First-principles data

With r²SCAN, we obtain for SrAl₄S₇ (Pmn2₁, no. 31) (T = 600 K) a phonon frequency below which 50% of the heat is carried for a grain size of 100 nm of 109 cm-1 and a phonon frequency below which 90% of the heat is carried for a grain size of 100 nm of 438 cm-1. Calculations on Zr₂TiPd₄Sb₄ (I4̄2m, no. 121) with r²SCAN (remark: without LO-TO splitting) yield a maximum zone-center phonon frequency (no LO-TO splitting) of 231 cm-1. Calculations on conduction-band electrons in SrCdGe (Pnma, no. 62) with HSE06 with spin–orbit coupling yield a Seebeck coefficient S at T = 300 K and doping concentration 1e+18 cm⁻³ of -28 μV K⁻¹, a Seebeck coefficient S at T = 300 K and doping concentration 1e+19 cm⁻³ of -30 μV K⁻¹, a Seebeck coefficient S at T = 300 K and doping concentration 1e+20 cm⁻³ of -42 μV K⁻¹ and a Seebeck coefficient S at T = 300 K and doping concentration 1e+21 cm⁻³ of -38 μV K⁻¹. With r²SCAN, we obtain for SnGeO4 (Cmmm) (at 600 K) a Λ_median of heat-carrying phonons of 25 nm, a median group velocity of heat-carrying phonons of 4.3 km s⁻¹ and a median phonon scattering time for heat-carrying modes of 5.4 ps. With r²SCAN, we obtain for AgMg₂InTe₄ (I4̄2m, no. 121) a slope of the CB edge energy vs. temperature at T = 300 K in a fixed cell of -0.29 meV/K, a zero-point renormalization of the conduction band minimum at fixed lattice parameters of -26 meV and a conduction band edge shift at 300 K (fixed lattice) of -98 meV. Calculations on Pb₆LaO₇Br (Cmcm, no. 63) with r2SCAN+rVV10 yield a Pb-projected ⟨ω_ph⟩ of 91 cm-1, a La-projected ⟨ω_ph⟩ of 122 cm-1, an O-projected ⟨ω_ph⟩ of 349 cm-1 and a Br-projected ⟨ω_ph⟩ of 66 cm-1. With r2SCAN and r2SCAN+rVV10, we obtain for Ag₄HfTe₄ (I4̄2m, no. 121) a frequency of the highest polar LO mode of 195 cm-1. With r²SCAN, we obtain for Rb3NpO4(OH)2·3H2O (C2/c) an electronic dielectric constant of 2.62, an ionic contribution to the dielectric constant of 4.68, a refractive index of 1.62, a birefringence Δn of 0.084, a reflectivity below the band gap of 0.056 and an electronic polarizability α_e of 22.0 Å³ per formula unit. Calculations on HfTiO4 (P21212) (at 300 K) with r²SCAN yield a Λ_median of heat-carrying phonons of 33 nm, a median group velocity of heat-carrying phonons of 2.9 km s⁻¹ and a median phonon scattering time for heat-carrying modes of 9.2 ps. With r²SCAN, we obtain for Y₆TaO₁₂ (R3̄, no. 148) a sum of the elastic compliance constants s11 and s12 at 0 K of 3.22 1/TPa, an elastic compliance S13 at 0 K of -1.12 1/TPa and an elastic compliance S33 at 0 K of 4.41 1/TPa. With GGA-PBEsol, we obtain for ScFeGe (P6̄2m, no. 189) a current-weighted electron mean free path at 300 K of 0.88 nm and a current spin polarisation magnitude abs(P) of 0.0 %. With r2SCAN+U, we obtain for Mg₃₀NiVO₃₂ (P4/mmm, no. 123) (T = 600 K) a lattice thermal conductivity κ_L in the a direction of 17 W/mK, a κ_lat (b axis) of 17 W/mK and a κ_L,c of 17 W/mK. Calculations on Na₃CoO₂ (P4₂/mnm, no. 136) with r²SCAN yield an average second-order on-site IFC of Na atoms of 54 N/m, an average second-order on-site IFC of Co atoms of 262 N/m and an average second-order on-site IFC of O atoms of 174 N/m. Calculations on Ca4Bi6O13 (Amm2) with r²SCAN yield a frequency ω of the strongest infrared-active mode of 354 cm-1, an absolute infrared intensity of the most intense band of 2274 km/mol, a combined IR intensity of all vibrational modes of 19544 km/mol and a frequency of the highest polar LO mode of 715 cm-1. With r²SCAN, we obtain for Sr₂DyNbO₆ (P2₁/c, no. 14) a single-axis rms displacement u_rms (Sr, 0 K) of 0.042 angstrom, a single-axis rms displacement u_rms (Dy, 0 K) of 0.030 angstrom, a single-axis rms displacement u_rms (Nb, 0 K) of 0.031 angstrom and a single-axis rms displacement u_rms (O, 0 K) of 0.060 angstrom. Calculations on holes in the valence band of AlGeTe₃ (P3̄1m, no. 162) with HSE06 with spin–orbit coupling yield a maximum power factor divided by relaxation time at 300 K with a Seebeck coefficient magnitude of at least 100 μV/K of 6.0 ×10¹⁰ W/(m K² s). Calculations on the O 1s photoelectron line of SrSnO₃ (strontium stannate) (Imma, no. 74) (reference: IrO2, in space group 136) with r²SCAN yield an E_B referred to the valence-band maximum (VBM) of 527.95 eV, a XPS chemical shift of -2.05 eV, a core-level binding energy shift due to initial-state effects of -3.72 eV and a relaxation contribution to the binding energy shift of 1.67 eV. Calculations on holes in GaF3 (R-3c) with HSE06 with spin–orbit coupling (remark: The holes are so heavy that they may hop rather than move in bands, which the calculation assumes) yield a peak thermoelectric power factor per relaxation time at 300 K of 24 ×10¹⁰ W/(m K² s), a peak thermoelectric power factor per relaxation time at 600 K of 26 ×10¹⁰ W/(m K² s) and a peak thermoelectric power factor per relaxation time at 900 K of 24 ×10¹⁰ W/(m K² s). Calculations on holes in the valence band of Pd₃V₂S₈ (P3̄m1, no. 164) with r2SCAN with spin–orbit coupling (remark: The undoped crystal's own electrons and holes change the coefficient by 10 μV/K or more up to 10¹⁹ per cm³ at 900 K, and the second set's often at heavier doping and lower temperature too. Those values hang on the gap, and on giving electrons and holes the same relaxation time. r2SCAN usually makes a gap too narrow. HSE06 gives these bands a gap of 1.71 eV) yield a Seebeck coefficient S at T = 900 K and doping concentration 1e+18 cm⁻³ of 71 μV K⁻¹, a Seebeck coefficient S at T = 900 K and doping concentration 1e+19 cm⁻³ of 570 μV K⁻¹, a Seebeck coefficient S at T = 900 K and doping concentration 1e+20 cm⁻³ of 405 μV K⁻¹ and a Seebeck coefficient S at T = 900 K and doping concentration 1e+21 cm⁻³ of 212 μV K⁻¹. Calculations on Ag₂ZnFeF₇ weberite with r2SCAN+U yield a high-frequency edge of the phonon DOS of 589 cm-1, an average phonon frequency ⟨ω⟩ of 227 cm-1, a Debye temperature from the mean lattice vibrational frequency of 435 K, a largest phonon DOS gap of 0 cm-1, a ZPVE of 42.2 meV atom⁻¹ and a specific isochoric heat capacity c_v at T = 298 K of 0.515 J/(g K). With r2SCAN with spin–orbit coupling, we obtain for holes in the valence band of NaBaIrH₆ (F4̄3m, no. 216) (remark: The holes are so heavy that they may hop rather than move in bands, which the calculation assumes) a Seebeck coefficient S at T = 900 K and doping concentration 1e+18 cm⁻³ of 834 μV K⁻¹, a Seebeck coefficient S at T = 900 K and doping concentration 1e+19 cm⁻³ of 636 μV K⁻¹, a Seebeck coefficient S at T = 900 K and doping concentration 1e+20 cm⁻³ of 437 μV K⁻¹ and a Seebeck coefficient S at T = 900 K and doping concentration 1e+21 cm⁻³ of 234 μV K⁻¹. With r²SCAN, we obtain for ekanite (Ca₂ThSi₈O₂₀) (remark: signs depend on the cell's orientation) a piezoelectric coefficient d14 of 2.0 pC/N. With PBEsol with spin–orbit coupling, we obtain for NiBi₂ (C2/m, no. 12) a transition temperature T_c calculated with μ* set to 0.10 of 1.1 K and a transition temperature T_c calculated with μ* set to 0.16 of 0.32 K. Calculations on ordered Sb₂Se₂.₆₂₅S₀.₃₇₅ (P1̄, no. 2) with r2SCAN with spin–orbit coupling (remark: The undoped crystal's own electrons and holes change the coefficient by 10 μV/K or more up to 10¹⁸ per cm³ at 900 K, and the second set's often at heavier doping and lower temperature too. Those values hang on the gap, and on giving electrons and holes the same relaxation time. r2SCAN usually makes a gap too narrow) yield an undoped conductivity σ divided by scattering time τ at 600 K of 0.00026 ×10¹⁸ per Ω m s and an undoped conductivity σ divided by scattering time τ at 900 K of 0.014 ×10¹⁸ per Ω m s. Calculations on alpha-cristobalite aluminum phosphate with r²SCAN yield a F_vib(50 K) of 102 meV atom⁻¹, a F_vib(100 K) of 100 meV atom⁻¹, a F_vib(200 K) of 93 meV atom⁻¹, a F_vib(298 K) of 80 meV atom⁻¹, a F_vib(600 K) of 10 meV atom⁻¹ and a F_vib(1000 K) of -132 meV atom⁻¹. With r²SCAN, we obtain for AgC₅O₃NH₄S (C2, no. 5) a refractive index n for polarisation along θ = 21° from z, φ = 0° from x of 1.650, an index of refraction for b-polarized light of 1.767 and a refractive index n for polarisation along θ = 69° from z, φ = 180° from x of 1.937. Calculations on holes in AgAuF4 (I4/mcm) with HSE06 with spin–orbit coupling (remark: The holes are so heavy that they may hop rather than move in bands, which the calculation assumes) yield a Seebeck coefficient S at T = 900 K and doping concentration 1e+18 cm⁻³ of 864 μV K⁻¹, a Seebeck coefficient S at T = 900 K and doping concentration 1e+19 cm⁻³ of 666 μV K⁻¹, a Seebeck coefficient S at T = 900 K and doping concentration 1e+20 cm⁻³ of 467 μV K⁻¹ and a Seebeck coefficient S at T = 900 K and doping concentration 1e+21 cm⁻³ of 269 μV K⁻¹. Calculations on Pr4NS3Cl3 (P63mc) (at 300 K) with r²SCAN yield a phonon thermal conductivity of 0.64 W/mK, a κ_lat without phonon-isotope scattering of 0.64 W/mK, a lattice thermal conductivity κ_L for 100 nm grains of 0.56 W/mK, a thermal diffusivity of the lattice of 0.40 mm²/s, an isochoric volumetric heat capacity of 1.58 MJ/(m³ K) and an anharmonic phonon line width in % of frequency (heat-capacity-weighted average) of 6.3. Calculations on holes in the valence band of Sr₄Nb₂O₉ (P6₃/m, no. 176) with r2SCAN with spin–orbit coupling (remark: The holes are so heavy that they may hop rather than move in bands, which the calculation assumes) yield a Seebeck coefficient S at T = 600 K and doping concentration 1e+18 cm⁻³ of 799 μV K⁻¹, a Seebeck coefficient S at T = 600 K and doping concentration 1e+19 cm⁻³ of 600 μV K⁻¹, a Seebeck coefficient S at T = 600 K and doping concentration 1e+20 cm⁻³ of 402 μV K⁻¹ and a Seebeck coefficient S at T = 600 K and doping concentration 1e+21 cm⁻³ of 201 μV K⁻¹. Calculations on YMgRh4In2 (P4/mmm) with r²SCAN yield an Y-projected ⟨ω_ph⟩ of 173 cm-1, a Mg-projected ⟨ω_ph⟩ of 256 cm-1, a Rh-projected ⟨ω_ph⟩ of 138 cm-1 and an In-projected ⟨ω_ph⟩ of 142 cm-1. With r2SCAN with spin–orbit coupling, we obtain for holes in the valence band of SrAu₂SnSe₄ (I222, no. 23) (remark: The undoped crystal's own electrons and holes change the coefficient by 10 μV/K or more up to 10¹⁸ per cm³ at 900 K, and the second set's often at heavier doping and lower temperature too. Those values hang on the gap, and on giving electrons and holes the same relaxation time. r2SCAN usually makes a gap too narrow. HSE06 gives these bands a gap of 1.28 eV) a peak thermoelectric power factor per relaxation time at 300 K of 4.2 ×10¹⁰ W/(m K² s), a peak thermoelectric power factor per relaxation time at 600 K of 11 ×10¹⁰ W/(m K² s) and a peak thermoelectric power factor per relaxation time at 900 K of 17 ×10¹⁰ W/(m K² s). With HSE06 with spin–orbit coupling, we obtain for holes in the valence band of Ti(CO₃)₂ (titanium(IV) carbonate) (P2₁/c, no. 14) a Seebeck coefficient S at T = 300 K and doping concentration 1e+18 cm⁻³ of 628 μV K⁻¹, a Seebeck coefficient S at T = 300 K and doping concentration 1e+19 cm⁻³ of 432 μV K⁻¹, a Seebeck coefficient S at T = 300 K and doping concentration 1e+20 cm⁻³ of 253 μV K⁻¹ and a Seebeck coefficient S at T = 300 K and doping concentration 1e+21 cm⁻³ of 135 μV K⁻¹.